According to r2SCAN+rVV10, a surface Mo atom (bonded to 10 Mo, and to 2 C of the adsorbate; 0.1 Å above the adsorbate-free surface's top heavy atom) beside intact adsorbed dicobalt hexacarbonyl tert-butylacetylene on uncovered (110) face of molybdenum (adsorbed at an areal density of 0.65/nm²) (remark: partly dissociated, with a bond stretched by over 18%) has a Mo-Mo bond length (min) of 2.64 angstrom, a max. Mo-Mo bond distance of 3.23 angstrom, a length of the shortest molybdenum–carbon bond to the adsorbate of 2.13 angstrom and a maximum Mo–C bond distance to the adsorbate of 2.25 angstrom.